Calculated properties

With DFT (r2SCAN), we obtain for Ag3P6Si3Sn2 (space group I-43m) a formation energy of -0.2 eV atom⁻¹.

With rev-vdW-DF2, we obtain for BF7S (space group P3m1) a magnetic moment of 0.0 Bohr magnetons per atom.

With DFT (r2SCAN), we obtain for the (201) surface plane of FeMo8Ta (space group P4/m) a surface energy γ of 3.2 J m⁻².

With r2SCAN+rVV10, we obtain for AlAuSnTe4 (space group I-4) (temperature: 300) a c-axis phonon thermal conductivity κ_ph at T = 300 K (Boltzmann transport equation, r²SCAN meta-GGA) of 0.83 W m-1 K-1.

Calculations on perovskite-type BRh3Sc with DFT (r2SCAN) yield a formation energy of -0.8 eV atom⁻¹.

Calculations on Ca3AlSb3 (space group Pnma) with AMSET without the carriers' screening of phonons (r2SCAN's bands fitted to HSE06's, with spin-orbit coupling) yield a p-type carrier mobility at 900 K computed with AMSET of 18 cm²/Vs, a maximum p-type power factor at 900 K from AMSET of 5.8 μW/(cm K²), a Seebeck coefficient calculated with AMSET at 900 K and a hole concentration of 10¹⁹ cm⁻³ of 312 uV/K, a p-type zT_max at 900 K for an assumed κ_lat of 0.41, a hole drift mobility along the second-best axis at T = 900 K from AMSET of 21 cm²/Vs and a Fröhlich scattering rate for holes in the pristine material at 900 K of 179.3 per ps.

With DFT (r2SCAN), we obtain for HgO4SiZn (space group I-4) a mean atomic volume of 14 Å^3/atom.

Calculations on LiPd2Ru9 (space group P-6m2) (spin-orbit: if heavy) with phonons alone in r2SCAN, at 300 K yield a r2SCAN electron-phonon resistivity at 300 K, SOC-corrected where applicable of 13.23 μΩ-cm and an electron MFP at 300 K (r²SCAN, incl. SOC correction if any) of 6.3 nm.

With r2SCAN+DMFT at 600 K, we obtain for CuHg3O4 (space group P-4) (double counting: following, kelvin: 600) a DMFT magnetic-ion character of the band-edge states (lesser of the two edge values, 0 if there is no gap or a broad band defines it) of 1 %.

Calculations on TaCoCuAl (space group F-43m) with DFT (r2SCAN) yield a formation energy of -0.3 eV atom⁻¹.

With r2SCAN, Reuss's bound at 300 K, we obtain for Sc6RhN4 (space group I4/mmm) a B_R (300 K, r2SCAN) of 162.7 GPa.

With DFT (r2SCAN), we obtain for La3N2Zn (space group P6_3/mmc) a B_0 of 74 GPa.